Computed values

## Na2Ga2S3Se (C2)
HSE06 results
average nearest-neighbor distance at the 4-coordinate Na site: 2.810 angstrom

## KNa2RbTe4Zr (P2, monoclinic)
HSE06 results
average nearest-neighbor distance at the 4-coordinate Na site: 3.080 angstrom

## CsNaO2Pd (C2/m, monoclinic)
PBEsol results
average nearest-neighbor distance at the 4-coordinate Na site: 2.288 angstrom

## CdGaNaTe3 (Cm, monoclinic)
PBEsol results
average nearest-neighbor distance at the 4-coordinate Na site: 3.024 angstrom

## HgNa2S2Se2Si (C2, monoclinic)
r²SCAN results
average nearest-neighbor distance at the 4-coordinate Na site: 2.873 angstrom